Sn$_{4}$STe$_{3}$ (R-3m) was studied in WC (remark: doubtful: it includes the strain energy of another functional's geometry), where its formation energy equals -0.32 eV/atom. HfZrS2Se2 (C2/m) was studied in HSE06 hybrid DFT (remark: doubtful: it includes the strain energy of another functional's geometry), where its formation energy equals -1.64 eV/atom.